Simulation summary

According to r2SCAN ΔSCF on r2SCAN+rVV10 geometries, an O atom (in C4H12O4Ti; bonded to C and Ti; O-C 1.40 Å, O-Ti 1.77 Å) of reacted Ti(OMe)4 (turned into C4H12ClO4Ti (with Cl from the slab, on Si)) on Si(100)-(2×1), with one Cl on each dimer atom (coverage 0.85 per nm²) (remark: its lab check passed, but had no case like this; other products may be lower) has an O 1s core-level binding energy (CLBE, from the surface's pre-adsorption vacuum level, aligned to one measured peak) of 537.06 eV.
At the CCSD(T)//ωB97X-D3(BJ) level, the gas-phase dissociation PGMEA → CH3OCH2CHCH3 + OAc (parent molecule: 1-methoxy-2-propyl acetate) (remark: not checked against measurements) shows a bond cleavage energy at 0 K of 3.90 eV.
According to CCSD(T)//ωB97X-D3(BJ), the gas-phase ligand-exchange reaction SnCl2 + SiH2Cl2 → SnHCl + SiHCl3 (remark: not checked against measurements; its basis overbinds saddles with such heavy atoms, so the barrier is probably too low) has a 298 K activation enthalpy for the singlet channel measured from the separated-reactant asymptote of 64.2 kJ/mol.
At the r2SCAN-D4/SMD//B3LYP-D4 level, the aqueous oxidation of the Ge-Si bond of Ge(OH)2-Si on an edge of a ten-atom cage cut from silicon and capped with H, as on a (100) face, with Si elsewhere (a cluster model of SiGe) by H2O2 (3 further explicit waters, etchant at 1 mol/L, multistep oxidation) (remark: this method missed its lab check) shows a G_rel of the reactant complex (RC) at 25 °C, with the infinitely separated reactants set to zero of 7.9 kJ/mol, a ΔG‡(TS1) relative to separated reactants (Si–O formation + 2 H transfers, 25 °C) of 61.6 kJ/mol, a G(INT1) − G(separated reactants) at 25 °C with the bond intact of 48.0 kJ/mol, a relative Gibbs free energy of intermediate 2 at 25 °C (bond broken and not replaced, separated reactants = 0) of 51.0 kJ/mol, a Gibbs energy of the third transition state relative to the separated reactants (Ge-O forms, O-O breaks and 2 H transfers, 25 °C) of 48.8 kJ/mol and a Gibbs free energy change from the separated reactants to the product complex at 25 °C of -415.3 kJ/mol.